DFT results

With r2SCAN meta-GGA, we obtain for IrCu (space group P4/mmm) an electronic density of states near the Fermi level (within about 0.2 eV) of 1.444 states/eV per atom and a mean Fermi velocity ⟨vF⟩ of 3.611 10⁵ m/s.
With r2SCAN+rVV10, we obtain for the (010) surface of PdNiGaAs (space group Pmn2_1, No. 31) (t_film = 5.6 Å) (remark: doubtful) an electronic density of states near the Fermi level (within about 0.2 eV) of 0.425 states/eV per atom.